EAM (force field) run on CoAg2Cu3 (space group #164), (11-20) surface, 8.0 Å film finished: γ_surf = 1.35 J m-2